Calculations on CH3CH adsorbed on Cu(111) with rev-vdW-DF2 yield a nearest surface Cu distance from adsorbate C of 1.99 Å, a longest intra-adsorbate C-H bond length of 1.13 Å and a C–C bond length in the adsorbate of 1.52 Å.